Formula & Symmetry & Functional & Largest lasting moment of a d shell in the paramagnet [μB] & Largest instantaneous moment of a d shell [μB] & Mass enhancement of the quasiparticles \\
\hline
Ni3Zn & Pm-3m & PBEsol+DMFT & 0.225 & 0.990 & 1.962 \\